DFT results

formula	space group	theory	mean distance from Bi to its 12 nearest neighbours [Å]
Ag6BiSb	Pmm2, No. 25	DFT-r2SCAN	3.089